DFT (r2SCAN) run on TiAl₃ (titanium trialuminide) in No. 139, P bound to the Ti vacancy, P next to 3 Ti and 9 Al, one Al atom moved from its own site to a site of Ti finished: vibrational energy ħω of P in the fixed host (lowest of three modes) = 21 meV, vibrational energy ħω of P in the fixed host (middle of three modes) = 33 meV, vibrational energy ħω of P in the fixed host (highest of three modes) = 34 meV
DFT (r2SCAN) run on TaN in P-6m2, P migration by the interstitial mechanism, at rest P takes a site of N and pushes that atom out, at the highest saddle for diffusion within the (001) plane, P next to 3 N and 3 Ta finished: vibrational energy ħω of P in the fixed host (lower of two modes across the path) = 63 meV, vibrational energy ħω of P in the fixed host (higher of two modes across the path) = 70 meV
DFT (r2SCAN) run on TiSi₂ (titanium disilicide) in No. 63, P bound to the Si vacancy, the lowest of the inequivalent Si sites, P next to 2 Si and 6 Ti finished: vibrational energy ħω of P in the fixed host (lowest of three modes) = 33 meV, vibrational energy ħω of P in the fixed host (middle of three modes) = 36 meV, vibrational energy ħω of P in the fixed host (highest of three modes) = 42 meV